Simulation summary

DFT (PBEsol) run on α-cristobalite SiO₂(101) surface with 4.9 single silanol groups per nm², band of the O-H stretch of weakly hydrogen-bonded OH bonded to Si (the lower in wavenumber of 2 such; 3 modes per cell) at the reacting site before the step O-H* + Hf(OMe)4 → O-Hf(OMe)3* + MeOH, 1.6 nm² supercell (remark: such values missed their lab check in r2SCAN+rVV10) finished: intensity-weighted ⟨ν̃_harm⟩ = 3490 cm^-1
r2SCAN+rVV10//rev-vdW-DF2 run on Ru(acac)2(CO)2 adsorbed on Al-terminated RuAl(100) precovered with 14.9 Al per nm², 1.61 nm² cell, acac: acetylacetonate (remark: the same calculation in rev-vdW-DF2 missed its lab check on clean surfaces; the program warned about an electronic state; an adsorbed state may be short-lived; the layer is metastable) finished: binding energy to the surface (negative if bound) = -1.66 eV
binary-encounter-Bethe (BEB) theory on Hartree-Fock orbitals with an ωB97M-V threshold run on gaseous PH(iPr), name: hydrido(isopropyl)phosphorus (remark: this method missed its lab check) finished: peak total electron-impact ionisation cross-section = 12.1 Å²
PBE0-D3(BJ)//ωB97X-D3(BJ) run on gaseous VCl3(NiPr2)⁺, singlet, cation of: trichloro(diisopropylamido)vanadium (remark: the ion is at best metastable) finished: Eel(S = 1) − Eel(S = 0) = 0.48 eV
r2SCAN+rVV10//rev-vdW-DF2 run on process Hf(NH)Br₄(a) → Hf(HBr)NBr₃(a) at the Hf/N-terminated HfN(100) surface (remark: the same calculation in rev-vdW-DF2 missed its lab check; no saddle was found on the path) finished: Ea along the proposed path (from the adsorbed reactant) = 2.40 eV
ωB97M-V//ωB97X-D3(BJ) run on gas-phase silylation Ru(C2H5)Cp(CO)2 + SiH2Cl2 → Ru(SiHCl2)Cp(CO)2 + C2H6 (remark: not checked against measurements; part of the path wasn't followed, so the barrier may be higher; a lower saddle may exist) finished: enthalpy of activation at 298 K (singlet pathway, from separated reactants) = 154.1 kJ/mol
r2SCAN-D4/SMD//B3LYP-D4 with 12 explicit outer waters run on [Cr(C₄H₅O₆)(H₂O)₄]²⁺(aq) ⇌ [Cr(C₄H₄O₆)(H₂O)₄]⁺(aq) + H⁺(aq), ligand, in any protonation state: L-tartrate (remark: the same calculation in ωB97M-V/SMD missed its lab check; the method's mean absolute error on like measurements is 2.6 log units) finished: pKa (25 °C) = -1.0
HSE06 ΔSCF run on nitrided 4H-SiC/SiO₂ stack with (0001) and (000-1) interfaces, C atom (bonded to 1 H at 1.09 Å, 1 C at 1.70 Å and 2 Si at 1.85 Å; 4.1 Å from the defect's centre; 0.1 Å into the amorphous SiO2 from the interface at the Si face (0001) of 4H-SiC) at an O vacancy with added 2 H (charge +2; 1.3 Å into the amorphous SiO2 from the interface at the Si face (0001) of 4H-SiC) in a stack (remark: atoms' shifts narrowly missed their lab check; one small model of the interface; includes this model's interface dipole) finished: C 1s BE shift (reference: mean peak position inside defect-free 4H-SiC) = 2.80 eV
harmonic transition-state theory on rev-vdW-DF2 run on cyclo[CCCH₂CH₂CCHCH₂CH₂]_ad + O_ad → cyclo[CCCH₂CH₂CCCH₂CH₂]_ad + OH_ad on the (100) surface of Ir (remark: this method missed its lab check on barriers) finished: log10(kf/s⁻¹) at 200 °C, per site at unit coverages = 2.2, log10(kf/s⁻¹) at 300 °C, per site at unit coverages = 4.1, log10(kf/s⁻¹) at 400 °C, per site at unit coverages = 5.5, log10 of the reverse rate constant in s⁻¹ at 300 °C, per site at unit coverages = -0.9
rev-vdW-DF2//r2SCAN+rVV10 run on bulk solid GaF₃ (R-3c), etch reaction GaF3(s) + 2 NH3(g) → GaF(NH2)2(g) + 2 HF(g) (remark: only r2SCAN+rVV10 has a lab check's verdict) finished: energy of the overall reaction per atom removed = 2.90 eV
LC-ωPBE-D3(BJ)/SMD//B3LYP-D4 run on aqueous Ti-O scission with HF as the etching species (TiF₃-OTi(OH)₃ cluster for TiO₂), 3 additional explicit waters, etchant concentration 1 mol/L, via initial coordination of the entering group to the metal (remark: this method missed its lab check; the change with temperature is unreliable; the metal has fewer neighbors than in many solids, so may react far more easily than its film; the metal may hold too few waters; ωB97M-V's barriers on metals are below measured ones; forms with a further bridge, which can be much lower, were left out) finished: lg(k/s⁻¹) per bond from Eyring theory at 80 °C and c(etchant) = 1 mol/L = 5.3
DFT (r2SCAN) run on V_O + F near the interface of a-Al₂O₃ on a-SiO₂, 1.7 Å deep in a-SiO₂, measured from interface 1 (remark: one site in one model; one charge is only metastable; the same calculation in HSE06 missed its lab check) finished: +1/0 CTL referenced to the VBM of amorphous Al₂O₃ = 4.96 eV